Computed values

RbO3 in P21/c, (001) surface, 7.4 Å film; EV93; calculated band gap: 0.71 eV
niobium boride (Nb₃B₂) in No. 127, S substituting for B (S_B), sublattice concentration 1/12; DFT-PBEsol; density of states within about 0.4 eV of the Fermi level: 0.307 states/eV per atom
Ti2Sn3S6Se4 in P3m1, neutral Se-on-S antisite (site 4 of 6), 45-atom cell, from the pure elements; mBEEF (remark: doubtful: it includes the strain energy of another functional's geometry); defect formation energy: 0.29 eV
zinc chromium oxide (Zn₂Cr₃O₈) in No. 12; DFT (LDA); net moment: 0.46 μB per atom
niobium vanadium cobalt germanide (NbVCo₂Ge₂) in No. 6; DFT-r2SCAN; lattice constant a: 7.884 Å; lattice constant b: 3.943 Å; lattice constant c: 11.82 Å
calcium tungsten oxide (Ca₂WO₅) in No. 5, (001) surface plane, 5.4 Å thick layer; HSEsol; electron affinity: 1.39 eV
(101̄0)-oriented CmCl₃ surface in No. 176, 6.4 Å thick layer; PBEsol+U; net moment: 1.75 μB per atom
Pb3SnSe4 in I4/mmm, (100) surface, 9.1 Å film; PET-OMat-S (machine-learned potential); surface energy: 0.20 J/m²
Mo2CuAl9 in P312; v2-sregTM; density of states within about 0.4 eV of the Fermi level: 0.479 states/eV per atom
rock-salt cadmium monoxide, Ga substituting for Cd (Ga_Cd), sublattice concentration 1/16; DFT-r2SCAN; substitution energy: -0.95 eV
As3 P1 S3 Y8 in No. 166, neutral H at an interstitial site (Hᵢ), supercell of 30 atoms; DFT-HSE06; density of states within about 0.4 eV of the Fermi level: 0.297 states/eV per atom
La-Au-Cu compound LaAuCu₂ in No. 160, (112̄0) surface plane, 6.4 Å thick layer; DFT-HSE06 (remark: doubtful: it includes the strain energy of another functional's geometry); surface energy: 0.99 J/m²